First-principles data

* YCrB4 (Cmmm): revTPSS (remark: doubtful: it includes the strain energy of another functional's geometry) energy of formation -0.71 eV per atom
* Y2MnPt4As3 (P-4m2): r2SCAN meta-GGA (remark: doubtful: it includes the strain energy of another functional's geometry) energy of formation -0.91 eV per atom
* Co3Cr2Ir3 (Fmmm): PET-OMat-S (machine-learned potential) energy of formation -0.08 eV per atom
* In3GaAl2Sb6 (Cm), Cm order with 67% unlike pairs: PET-MAD-S 1.6 (machine-learned potential) energy of formation -0.23 eV per atom